First-principles data

formula; case; method; remark; result
polar Pca2₁ phase of ZrO₂ with 3.12 cat.% Ca and compensating vacancies on 1.56% of O sites; stress-free, one quasi-random Zr31CaO63 cell, single domain, axis 1 the long one and 3 along the polarization as counted from fluorite; HSE; not checked against measurements; "elastic stiffness C11 339 GPa; elastic stiffness C22 389 GPa; elastic stiffness C33 389 GPa; elastic stiffness C23 129 GPa; elastic stiffness C13 102 GPa; elastic stiffness C12 133 GPa"
polar orthorhombic (Pca21) Hf0.5Zr0.5O2 with Fe on 12.5% of the cation sites and compensating vacancies on 3.12% of the O sites; stress-free, one quasi-random Hf14Zr14Fe4O62 cell, single domain, axis 1 the long one and 3 along the polarization as counted from fluorite; r²SCAN; not checked against measurements; "elastic stiffness C11 294 GPa; elastic stiffness C22 354 GPa; elastic stiffness C33 355 GPa; elastic stiffness C23 118 GPa; elastic stiffness C13 80 GPa; elastic stiffness C12 113 GPa"
polar orthorhombic (Pca21) HfO2 with Ce on 12.5% of the cation sites, with the dopants filling adjacent cation planes in turn, normal to the polar phase's b axis; stress-free, Hf28Ce4O64 cell, single domain, axis 1 the long one and 3 along the polarization as counted from fluorite; DFT-LDA; not checked against measurements; "elastic stiffness C11 398 GPa; elastic stiffness C22 404 GPa; elastic stiffness C33 393 GPa; elastic stiffness C23 148 GPa; elastic stiffness C13 142 GPa; elastic stiffness C12 165 GPa"
wurtzite AlN with In on 8.33% of the cation sites; (0001) film at -2% biaxial strain, one quasi-random Al44In4N48 cell, single domain; r2SCAN+rVV10; not checked against measurements; "elastic stiffness C11 422 GPa; elastic stiffness C12 167 GPa; elastic stiffness C13 111 GPa; elastic stiffness C33 427 GPa; elastic stiffness C44 105 GPa"
Zn-Si co-doped wurtzite GaN with 4.17% Zn and 4.17% Si on the cation sites; stress-free, one quasi-random Ga44Zn2Si2N48 cell, single domain; HSE; not checked against measurements; "elastic stiffness C11 366 GPa; elastic stiffness C12 133 GPa; elastic stiffness C13 97 GPa; elastic stiffness C33 401 GPa; elastic stiffness C44 100 GPa"
polar Pca2₁ phase of Hf₀.₅Zr₀.₅O₂ with 3.12 cat.% Be and compensating vacancies on 1.56% of O sites; (111) film at -2% biaxial strain, one quasi-random Zr16Hf15BeO63 cell, single domain, axis 1 the long one and 3 along the polarization as counted from fluorite; DFT-LDA; not checked against measurements; "elastic stiffness C11 423 GPa; elastic stiffness C22 401 GPa; elastic stiffness C33 378 GPa; elastic stiffness C23 143 GPa; elastic stiffness C13 145 GPa; elastic stiffness C12 181 GPa"
polar Pca2₁ phase of HfO₂ with 12.5 cat.% Gd and compensating vacancies on 3.12% of O sites; stress-free, one quasi-random Hf28Gd4O62 cell, single domain, axis 1 the long one and 3 along the polarization as counted from fluorite; GGA-PBEsol; not checked against measurements; "elastic stiffness C11 321 GPa; elastic stiffness C22 365 GPa; elastic stiffness C33 368 GPa; elastic stiffness C23 129 GPa; elastic stiffness C13 112 GPa; elastic stiffness C12 142 GPa"
wurtzite GaN with Dy on 8.33% of the cation sites; stress-free, one quasi-random Ga44Dy4N48 cell, single domain; r²SCAN; not checked against measurements; "elastic stiffness C11 319 GPa; elastic stiffness C12 131 GPa; elastic stiffness C13 106 GPa; elastic stiffness C33 332 GPa; elastic stiffness C44 87 GPa"
Ga-Lu co-doped wurtzite AlN with 16.7% Ga and 16.7% Lu on the cation sites; stress-free, one quasi-random Al32Ga8Lu8N48 cell, single domain; r2SCAN+rVV10; not checked against measurements; "elastic stiffness C11 325 GPa; elastic stiffness C12 141 GPa; elastic stiffness C13 119 GPa; elastic stiffness C33 296 GPa; elastic stiffness C44 97 GPa"
La–Ge co-doped polar o-phase ZrO₂ (Pca2_1) with La on 6.25% and Ge on 3.12% of cation sites, compensated by vacancies on 1.56% of O sites; stress-free, one quasi-random Zr29La2GeO63 cell, single domain, axis 1 the long one and 3 along the polarization as counted from fluorite; GGA-PBEsol; not checked against measurements; "elastic stiffness C11 319 GPa; elastic stiffness C22 358 GPa; elastic stiffness C33 359 GPa; elastic stiffness C23 128 GPa; elastic stiffness C13 114 GPa; elastic stiffness C12 130 GPa"
polar orthorhombic (Pca21) ZrO2 with Y on 6.25% of the cation sites and compensating vacancies on 1.56% of the O sites; (001) film at +3% biaxial strain, one quasi-random Zr30Y2O63 cell, single domain, axis 1 the long one and 3 along the polarization as counted from fluorite; GGA-PBEsol; not checked against measurements; "elastic stiffness C11 154 GPa; elastic stiffness C22 310 GPa; elastic stiffness C33 306 GPa; elastic stiffness C23 94 GPa; elastic stiffness C13 49 GPa; elastic stiffness C12 29 GPa"
wurtzite AlN with In on 25% of the cation sites, with the dopants confined to every second basal plane; stress-free, Al36In12N48 cell, single domain; DFT-LDA; not checked against measurements; "elastic stiffness C11 332 GPa; elastic stiffness C12 132 GPa; elastic stiffness C13 108 GPa; elastic stiffness C33 356 GPa; elastic stiffness C44 87 GPa"
w-Zn₀.₆₇Mg₀.₃₃O with 8.33% Al and 4.17% compensating vacancies on the cation sublattice; stress-free, one quasi-random Zn26Mg16Al4O48 cell, single domain; GGA-PBEsol; not checked against measurements; "elastic stiffness C11 188 GPa; elastic stiffness C12 106 GPa; elastic stiffness C13 94 GPa; elastic stiffness C33 148 GPa; elastic stiffness C44 39 GPa"
polar Pca2₁ phase of HfO₂ with 12.5 cat.% Nb and N on 6.25% of anion sites; stress-free, one quasi-random Hf28Nb4O60N4 cell, single domain, axis 1 the long one and 3 along the polarization as counted from fluorite; r²SCAN; not checked against measurements; "elastic stiffness C11 377 GPa; elastic stiffness C22 419 GPa; elastic stiffness C33 417 GPa; elastic stiffness C23 137 GPa; elastic stiffness C13 107 GPa; elastic stiffness C12 139 GPa"
Zn-Sn co-doped wurtzite AlN with 25% Zn and 25% Sn on the cation sites; stress-free, one quasi-random Al24Zn12Sn12N48 cell, single domain; r2SCAN+rVV10; not checked against measurements; "elastic stiffness C11 308 GPa; elastic stiffness C12 125 GPa; elastic stiffness C13 100 GPa; elastic stiffness C33 319 GPa; elastic stiffness C44 82 GPa"
polar Pca2₁ ZrO₂ with cation-site fractions of 6.25% Y and 6.25% Ta; (001) film at +2% biaxial strain, one quasi-random Zr28Y2Ta2O64 cell, single domain, axis 1 the long one and 3 along the polarization as counted from fluorite; DFT-LDA; not checked against measurements; "elastic stiffness C11 299 GPa; elastic stiffness C22 364 GPa; elastic stiffness C33 332 GPa; elastic stiffness C23 113 GPa; elastic stiffness C13 92 GPa; elastic stiffness C12 102 GPa"
polar orthorhombic (Pca21) Hf0.5Zr0.5O2 with Sr on 3.12% of the cation sites and compensating vacancies on 1.56% of the O sites; (111) film at -3% biaxial strain, one quasi-random Zr16Hf15SrO63 cell, single domain, axis 1 the long one and 3 along the polarization as counted from fluorite; r2SCAN+rVV10; not checked against measurements; "elastic stiffness C11 430 GPa; elastic stiffness C22 386 GPa; elastic stiffness C33 360 GPa; elastic stiffness C23 124 GPa; elastic stiffness C13 139 GPa; elastic stiffness C12 180 GPa"
polar orthorhombic (Pca21) ZrO2 with La on 3.12% of the cation sites, Al on 3.12% of the cation sites and compensating vacancies on 1.56% of the O sites; stress-free, one quasi-random Zr30LaAlO63 cell, single domain, axis 1 the long one and 3 along the polarization as counted from fluorite; DFT-LDA; not checked against measurements; "elastic stiffness C11 362 GPa; elastic stiffness C22 341 GPa; elastic stiffness C33 326 GPa; elastic stiffness C23 107 GPa; elastic stiffness C13 108 GPa; elastic stiffness C12 144 GPa"
wurtzite Al0.75Sc0.25N with C on 4.17% of the anion sites and O on 4.17% of the anion sites; stress-free, one quasi-random Al36Sc12C2N44O2 cell, single domain; r²SCAN; not checked against measurements; "elastic stiffness C11 330 GPa; elastic stiffness C12 152 GPa; elastic stiffness C13 123 GPa; elastic stiffness C33 238 GPa; elastic stiffness C44 109 GPa"
wurtzite AlN doped with 4.17% B on the cation sites; (0001) film at +3% biaxial strain, one quasi-random Al46B2N48 cell, single domain; r2SCAN+rVV10; not checked against measurements; "elastic stiffness C11 355 GPa; elastic stiffness C12 99 GPa; elastic stiffness C13 107 GPa; elastic stiffness C33 301 GPa; elastic stiffness C44 133 GPa"
ZrO₂:Ce (Pca2₁, Ce on 12.5% of cation sites); stress-free, one quasi-random Zr28Ce4O64 cell, single domain, axis 1 the long one and 3 along the polarization as counted from fluorite; r2SCAN+rVV10; not checked against measurements; "elastic stiffness C11 349 GPa; elastic stiffness C22 376 GPa; elastic stiffness C33 367 GPa; elastic stiffness C23 132 GPa; elastic stiffness C13 116 GPa; elastic stiffness C12 143 GPa"
wurtzite AlN with Ga on 4.17% of the cation sites and La on 4.17% of the cation sites; stress-free, one quasi-random Al44Ga2La2N48 cell, single domain; DFT-LDA; not checked against measurements; "elastic stiffness C11 354 GPa; elastic stiffness C12 142 GPa; elastic stiffness C13 114 GPa; elastic stiffness C33 350 GPa; elastic stiffness C44 99 GPa"
polar orthorhombic (Pca21) ZrO2 with Gd on 6.25% of the cation sites and compensating vacancies on 1.56% of the O sites; (001) film at +3% biaxial strain, one quasi-random Zr30Gd2O63 cell, single domain, axis 1 the long one and 3 along the polarization as counted from fluorite; r²SCAN; not checked against measurements; "elastic stiffness C11 119 GPa; elastic stiffness C22 308 GPa; elastic stiffness C33 324 GPa; elastic stiffness C23 96 GPa; elastic stiffness C13 39 GPa; elastic stiffness C12 9 GPa"
polar Pca2₁ phase of ZrO₂ with 12.5 cat.% Er and compensating vacancies on 3.12% of O sites; stress-free, one quasi-random Zr28Er4O62 cell, single domain, axis 1 the long one and 3 along the polarization as counted from fluorite; HSE; "not checked against measurements; a more distorted form of the stress-free polar phase is lower"; "elastic stiffness C11 330 GPa; elastic stiffness C22 372 GPa; elastic stiffness C33 384 GPa; elastic stiffness C23 131 GPa; elastic stiffness C13 106 GPa; elastic stiffness C12 133 GPa"
B-Lu co-doped wurtzite AlN with 8.33% B and 8.33% Lu on the cation sites; stress-free, one quasi-random Al40B4Lu4N48 cell, single domain; GGA-PBEsol; not checked against measurements; "elastic stiffness C11 337 GPa; elastic stiffness C12 133 GPa; elastic stiffness C13 121 GPa; elastic stiffness C33 317 GPa; elastic stiffness C44 100 GPa"
polar orthorhombic (Pca21) HfO2 with Ga on 12.5% of the cation sites and Ta on 12.5% of the cation sites; stress-free, one quasi-random Hf24Ga4Ta4O64 cell, single domain, axis 1 the long one and 3 along the polarization as counted from fluorite; r²SCAN; "not checked against measurements; the polar phase is strongly distorted"; "elastic stiffness C11 84 GPa; elastic stiffness C22 337 GPa; elastic stiffness C33 333 GPa; elastic stiffness C23 101 GPa; elastic stiffness C13 -17 GPa; elastic stiffness C12 38 GPa"
Al–Ga co-doped polar o-phase Hf₀.₅Zr₀.₅O₂ (Pca2_1) with Al on 3.12% and Ga on 3.12% of cation sites, compensated by vacancies on 1.56% of O sites; stress-free, one quasi-random Hf15Zr15AlGaO63 cell, single domain, axis 1 the long one and 3 along the polarization as counted from fluorite; r²SCAN; not checked against measurements; "elastic stiffness C11 312 GPa; elastic stiffness C22 385 GPa; elastic stiffness C33 395 GPa; elastic stiffness C23 131 GPa; elastic stiffness C13 94 GPa; elastic stiffness C12 121 GPa"
wurtzite Al₀.₈₃Sc₀.₁₇N doped with 4.17% Y on the cation sites; stress-free, one quasi-random Al38Sc8Y2N48 cell, single domain; r2SCAN+rVV10; not checked against measurements; "elastic stiffness C11 331 GPa; elastic stiffness C12 145 GPa; elastic stiffness C13 126 GPa; elastic stiffness C33 274 GPa; elastic stiffness C44 102 GPa"
selenium-substituted Zn₀.₆₇Mg₀.₃₃O in the wurtzite structure at an anion-site concentration of 8.33%; stress-free, one quasi-random Zn32Mg16O44Se4 cell, single domain; r2SCAN+rVV10; not checked against measurements; "elastic stiffness C11 191 GPa; elastic stiffness C12 110 GPa; elastic stiffness C13 98 GPa; elastic stiffness C33 190 GPa; elastic stiffness C44 40 GPa"
polar orthorhombic (Pca21) Hf0.5Zr0.5O2 with Gd on 12.5% of the cation sites and compensating vacancies on 3.12% of the O sites; (111) film at 0% biaxial strain, one quasi-random Hf14Zr14Gd4O62 cell, single domain, axis 1 the long one and 3 along the polarization as counted from fluorite; r²SCAN; not checked against measurements; "elastic stiffness C11 314 GPa; elastic stiffness C22 371 GPa; elastic stiffness C33 375 GPa; elastic stiffness C23 129 GPa; elastic stiffness C13 106 GPa; elastic stiffness C12 133 GPa"
polar orthorhombic (Pca2_1) Hf₀.₅Zr₀.₅O₂, Si on 6.25% of cation sites, uncompensated O vacancies on 1.56% of O sites; stress-free, one quasi-random Hf15Zr15Si2O63 cell, single domain, axis 1 the long one and 3 along the polarization as counted from fluorite; GGA-PBEsol; not checked against measurements; "elastic stiffness C11 302 GPa; elastic stiffness C22 369 GPa; elastic stiffness C33 376 GPa; elastic stiffness C23 133 GPa; elastic stiffness C13 99 GPa; elastic stiffness C12 124 GPa"
wurtzite Al₀.₆₇Sc₀.₃₃N doped with 16.7% B on the cation sites; stress-free, one quasi-random Al24Sc16B8N48 cell, single domain; r2SCAN+rVV10; not checked against measurements; "elastic stiffness C11 292 GPa; elastic stiffness C12 154 GPa; elastic stiffness C13 125 GPa; elastic stiffness C33 205 GPa; elastic stiffness C44 97 GPa"